Computed values

Ge1 Si3 Ti1 W1 (space group #5); DFT (PBEsol); density of states within about 0.2 eV of the Fermi level 0.382 states/eV per atom; shear modulus (Hill average) 122.1 GPa; Young's modulus (Hill average) 297.9 GPa; Drude plasma energy (mean over directions) 3.546 eV; resistivity times mean free path, ρλ (mean over directions) 18.17 10⁻¹⁶ Ω m²; Poisson's ratio (Hill average) 0.220
Ir1 Ni2 Sr2 (space group #71); LAK; density of states within about 0.2 eV of the Fermi level 0.609 states/eV per atom
Mg3Pt2Au (space group P4/mmm), +0.75% biaxial strain in the (110) plane; DFT (PBEsol); density of states within about 0.2 eV of the Fermi level 0.247 states/eV per atom; energy relative to the unstrained cell 1.015 meV/atom; mean in-plane stress, positive in tension 1.309 GPa
As2 Sc1 Y1 (space group #166); DFT (PBEsol); density of states within about 0.2 eV of the Fermi level 0.136 states/eV per atom; shear modulus (Hill average) 55.57 GPa; Young's modulus (Hill average) 137.6 GPa; elastic constant C11 157.8 GPa; elastic constant C12 44.71 GPa; elastic constant C13 60.65 GPa
Ni1 Pd1 Sb1 (space group #216), same cell size and shape as AuNiSb; MS1; density of states within about 0.2 eV of the Fermi level 0.678 states/eV per atom; mean Fermi velocity 6.440 10⁵ m/s; largest spin moment on one atom 0.000 μB
Al3 Rh1 (space group #63); r²SCAN+rVV10; density of states within about 0.2 eV of the Fermi level 0.339 states/eV per atom
Cl5 Fr2 O1 W1 (space group #107), (001)-plane biaxial strain: +3%, cell clamped out of plane; SG4 (remark: doubtful: the average over energy may be far from the value at the Fermi level itself, and can even change the other way); density of states within about 0.2 eV of the Fermi level 0.545 states/eV per atom
NiSe2 (space group P-3m1); TASK; density of states within about 0.2 eV of the Fermi level 0.419 states/eV per atom; mean Fermi velocity 5.084 10⁵ m/s
Co1 Mo3 Rh2 (space group #187); DFT (r2SCAN); density of states within about 0.2 eV of the Fermi level 0.952 states/eV per atom; spin polarisation near the Fermi level -4.48 %; largest spin moment on one atom 1.288 μB
Ag1 Mo1 Ni2 (space group #25), same cell size and shape as MoRuNi2; hybrid DFT (HSE06); density of states within about 0.2 eV of the Fermi level 0.650 states/eV per atom; mean Fermi velocity 3.243 10⁵ m/s
Ba1 Sb1 Y1 (space group #129), same cell size and shape as BaCaSb; DFT (r2SCAN); density of states within about 0.2 eV of the Fermi level 1.427 states/eV per atom
WVN (space group P2/m); mBEEF; density of states within about 0.2 eV of the Fermi level 0.507 states/eV per atom
Co3ZnC (space group Pm-3m); r²SCAN+SOC; density of states within about 0.2 eV of the Fermi level 0.936 states/eV per atom; largest spin moment on one atom 1.320 μB; largest orbital moment on one atom, in size 0.093 μB
C4 Si1 Ta1 V2 (space group #156), +1% (10-10) biaxial strain; DFT (r2SCAN); density of states within about 0.2 eV of the Fermi level 0.589 states/eV per atom; energy relative to the unstrained cell 2.800 meV/atom; mean in-plane stress, positive in tension 3.752 GPa
As1 Ca1 Cu2 Si1 (space group #107); DFT (LDA); density of states within about 0.2 eV of the Fermi level 0.208 states/eV per atom
Ag2 Pb1 S2 Te2 Zn1 (space group #42); DFT (r2SCAN); density of states within about 0.2 eV of the Fermi level 0.286 states/eV per atom
Sc2PbSb (space group R-3m); DFT (PBEsol); density of states within about 0.2 eV of the Fermi level 0.406 states/eV per atom; mean Fermi velocity 5.418 10⁵ m/s
MoSi2-type Au2Al, +2% (110) biaxial strain; DFT (r2SCAN); density of states within about 0.2 eV of the Fermi level 0.217 states/eV per atom; mean Fermi velocity 12.44 10⁵ m/s; mean in-plane stress, positive in tension 2.712 GPa
Co1 Mo4 Nb1 (space group #65), same cell size and shape as NbWMo4; TM; density of states within about 0.2 eV of the Fermi level 0.963 states/eV per atom; spin polarisation near the Fermi level 15.39 %; largest spin moment on one atom 1.666 μB
LaRu2GeP (space group I4mm), +1% biaxial strain in the (001) plane; mBEEF; density of states within about 0.2 eV of the Fermi level 0.403 states/eV per atom; energy relative to the unstrained cell 3.178 meV/atom; mean in-plane stress, positive in tension 3.094 GPa
Ge1 Ni1 (space group #191); optPBE-vdW; density of states within about 0.2 eV of the Fermi level 0.706 states/eV per atom; energy relative to the Pnma structure 104.1 meV/atom
La4AlGa3 (space group Cm), +2% biaxial strain in the (001) plane, other dimensions held; hybrid DFT (HSE06); density of states within about 0.2 eV of the Fermi level 0.641 states/eV per atom; energy relative to the unstrained cell 7.988 meV/atom; mean in-plane stress, positive in tension 2.179 GPa
Nb5Mo3 (space group P4/mmm), -2% biaxial strain in the (100) plane; OFR2; density of states within about 0.2 eV of the Fermi level 0.766 states/eV per atom
H2 Pt1 Rb1 (space group #63); OFR2 (remark: doubtful: the k-mesh, or the interpolation on it, may be too coarse); density of states within about 0.2 eV of the Fermi level 0.129 states/eV per atom